Computed values

BEEF-vdW predicts that the neutral S vacancy (site 4 of 4) in a sheet of ScPS4 (36-atom host supercell, chemical potentials taken from the elemental phases) (remark: doubtful: it includes the strain energy of another functional's geometry) has a defect formation enthalpy ΔHf of 1.4 eV.